Computed values

DFT (LDA) run on Zr2TiMo3N6 (space group P312), O substituting for N, 1 in 18 (remark: doubtful: the cells may differ in a second way, such as a distortion that only some of them made, so their differences needn't come from the stated change) finished: electronic DOS in a window of about ±0.4 eV centered on the Fermi energy = 0.345 states/eV per atom
GAM run on Ni8RhTa2 (space group #2) (remark: doubtful: the average over energy may be far from the value at the Fermi level itself, and can even change the other way) finished: electronic DOS in a window of about ±0.4 eV centered on the Fermi energy = 1.031 states/eV per atom
PET-OMat-S (machine-learned potential) run on Ta2O5 (space group #65), arsenic substituting for tantalum, on 1 of 12 sublattice sites finished: substitutional energy = 7.07 eV
DFT (r2SCAN) run on Cu2Ni5Ti(100) (space group #139), 5.4 Å thick film finished: work function φ = 4.77 eV